VTi2WC4 (No. 25) was studied in HSE12s, where its density of states within about 0.2 eV of the Fermi level equals 0.529 states/eV per atom.
Within DFT-LDA, ScAlN2 (P2/m) is found to have a formation energy of -1.85 eV/atom.
WZn3N4 (No. 121) was studied in GGA-PBEsol, where its elastic constant C33 equals 218.0 GPa, its elastic constant C44 equals 80.62 GPa, its Poisson's ratio (Hill average) equals 0.329, its longitudinal speed of sound in a polycrystal equals 5.732 km/s, its transverse speed of sound in a polycrystal equals 2.892 km/s and its elastic Debye temperature equals 421.7 K.
Within r2SCAN meta-GGA, CoVSi (No. 189) is found to have a density of 6.416 g/cm³, a mean distance to the nearest neighbour of 2.345 Å, a lattice constant a of 5.901 Å, a lattice constant c of 3.552 Å and a mean distance from the V site to its 15 nearest neighbours of 2.748 Å.
Within r2SCAN meta-GGA, TaRh2Ga (I4/mmm) (on the lattice of HfRh2Ga) is found to have a calculated band gap of 0.00 eV.
Ni2RuW (No. 139) was studied in MACE-MPA-0 (machine-learned potential), where its volume equals 12.7 Å³/atom.
AlAgS2 (No. 156) was studied in PET-OMAD-S (machine-learned potential), where its formation energy equals -0.73 eV/atom.
CuAu7 (No. 225) was studied in EAM (force field), where its bulk modulus equals 165 GPa.